DFT results

## Sr2OTe [P4/nmm, tetragonal]
GGA-PBEsol results
elastic modulus C13: 16.12 GPa
elastic modulus C33: 90.97 GPa
elastic modulus C44: 16.06 GPa
isotropic Poisson ratio (VRH): 0.329

## Pd4Ru3Fe8Mn [P4mm, tetragonal]
GGA-PBEsol results
remark: doubtful
elastic modulus C13: 133.8 GPa
elastic modulus C33: 304.6 GPa
elastic modulus C44: 142.4 GPa
maximum site-projected spin moment: 2.863 μ_B
isotropic Poisson ratio (VRH): 0.247
polycrystalline longitudinal sound velocity: 5.810 km s⁻¹

## Pd2Ag [I4/mmm]
GGA-PBEsol results
elastic modulus C13: 147.6 GPa
elastic modulus C33: 215.9 GPa
elastic modulus C44: 79.30 GPa
isotropic Poisson ratio (VRH): 0.352
polycrystalline longitudinal sound velocity: 4.595 km s⁻¹
S-wave velocity of the polycrystalline material: 2.194 km s⁻¹

## GaFeNi2N [P4/mmm, tetragonal]
r²SCAN results
elastic modulus C13: 110.9 GPa
elastic modulus C33: 386.1 GPa
elastic modulus C44: 67.31 GPa
maximum site-projected spin moment: 2.280 μ_B
isotropic Poisson ratio (VRH): 0.312
polycrystalline longitudinal sound velocity: 6.256 km s⁻¹

## Pd9Co2Mn [P4/mmm, tetragonal], fixed MnCo2Ni9 cell
r²SCAN results
elastic modulus C13: 568.3 GPa
elastic modulus C33: 767.1 GPa
elastic modulus C44: 283.4 GPa
maximum site-projected spin moment: 3.702 μ_B
isotropic Poisson ratio (VRH): 0.368
polycrystalline longitudinal sound velocity: 7.825 km s⁻¹

## Al3Cr4Hf [P4/mmm, tetragonal]
HSE results
remark: doubtful: it relaxed to a cell whose proportions differ from the given one's by over 8%
elastic modulus C13: 63.37 GPa
elastic modulus C33: 155.0 GPa
elastic modulus C44: 113.7 GPa
maximum site-projected spin moment: 3.434 μ_B
isotropic Poisson ratio (VRH): 0.151
polycrystalline longitudinal sound velocity: 5.502 km s⁻¹

## CoPd4Ni2Cu [P4mm]
GGA-PBEsol results
elastic modulus C13: 176.9 GPa
elastic modulus C33: 253.1 GPa
elastic modulus C44: 118.8 GPa
maximum site-projected spin moment: 1.984 μ_B
isotropic Poisson ratio (VRH): 0.325
polycrystalline longitudinal sound velocity: 5.367 km s⁻¹

## Co4NbGe3 [I4/mmm, tetragonal]
r²SCAN results
remark: doubtful: it relaxed to a cell whose proportions differ from the given one's by over 8%
elastic modulus C13: 155.1 GPa
elastic modulus C33: 271.8 GPa
elastic modulus C44: 33.66 GPa
maximum site-projected spin moment: 1.234 μ_B
isotropic Poisson ratio (VRH): 0.383
polycrystalline longitudinal sound velocity: 5.266 km s⁻¹

## FeMoSrP2 [I-4m2, tetragonal]
HSE results
elastic modulus C13: 54.54 GPa
elastic modulus C33: 109.7 GPa
elastic modulus C44: 23.43 GPa
maximum site-projected spin moment: 2.823 μ_B
isotropic Poisson ratio (VRH): 0.305
polycrystalline longitudinal sound velocity: 5.067 km s⁻¹

## Fe6AlSi [P4/mmm]
r²SCAN results
elastic modulus C13: 145.7 GPa
elastic modulus C33: 205.1 GPa
elastic modulus C44: 128.5 GPa
maximum site-projected spin moment: 2.621 μ_B
isotropic Poisson ratio (VRH): 0.313

## CClN [R3m, rhombohedral]
rVV10 results
elastic modulus C13: 1.60 GPa
elastic modulus C33: 78.58 GPa
elastic modulus C44: 2.24 GPa
isotropic Poisson ratio (VRH): 0.297

## ordered Ga0.5Al0.5Se [P-6m2, hexagonal]
r2SCAN+D3(BJ) results
elastic modulus C13: 9.10 GPa
elastic modulus C33: 32.76 GPa
elastic modulus C44: 8.87 GPa
isotropic Poisson ratio (VRH): 0.241

## ZnNiCo2Mg4 [R-3m, rhombohedral]
r²SCAN results
elastic modulus C13: 21.04 GPa
elastic modulus C33: 160.8 GPa
elastic modulus C44: 40.83 GPa
maximum site-projected spin moment: 1.656 μ_B
isotropic Poisson ratio (VRH): 0.227
polycrystalline longitudinal sound velocity: 5.258 km s⁻¹

## SnAl2CaO6 [P-3m1, trigonal]
r2SCAN+D3(BJ) results
elastic modulus C13: 168.7 GPa
elastic modulus C33: 264.1 GPa
elastic modulus C44: 107.0 GPa
isotropic Poisson ratio (VRH): 0.334

## ZnMg2BN3 [P63/mmc, hexagonal]
GGA-PBEsol results
elastic modulus C13: 58.89 GPa
elastic modulus C33: 252.7 GPa
elastic modulus C44: 21.94 GPa
isotropic Poisson ratio (VRH): 0.348
polycrystalline longitudinal sound velocity: 7.192 km s⁻¹
S-wave velocity of the polycrystalline material: 3.473 km s⁻¹

## TiNi2Pt [P4/mmm]
GGA-PBEsol results
elastic modulus C13: 170.8 GPa
elastic modulus C33: 343.1 GPa
elastic modulus C44: 149.2 GPa
isotropic Poisson ratio (VRH): 0.280
polycrystalline longitudinal sound velocity: 5.723 km s⁻¹
S-wave velocity of the polycrystalline material: 3.163 km s⁻¹